Calculated properties

At the RPA+ on HSE06's orbitals level, La migration by the vacancy mechanism in HfO2 (monoclinic, on Hf's site, paired with a vacancy of Hf, charge -5) (remark: this method missed its lab check) shows a migration barrier (along [0 0 1]) of 3.13 eV.
At the RPA+ on r2SCAN's orbitals level, silicon-vacancy-assisted migration of silicon-site gallium in 3C-SiC (2- charge state, unpaired electrons: 3) (remark: The lowest form has the vacancy as far from the guest as the definition allows, so they may repel, and be kept together only by the definition; If the spin changes on the way, to 1 unpaired electrons, the barrier in r2SCAN could be as low as 3.69 eV; If the spin changes on the way, to 1 unpaired electrons, the barrier in HSE06 could be as low as 3.60 eV; r2SCAN's gap at that k-point is only 0.17 eV in one structure, and the RPA is unsure at small gaps; The program warned of lost_moment; this method missed its lab check) shows a migration barrier (in all three dimensions) of 3.84 eV.
According to hybrid DFT (HSE06), interstitial indium (Inᵢ) diffusion in corundum Al₂O₃ (1+ charge state) has a migration barrier (along [0 0 1]) of 1.55 eV.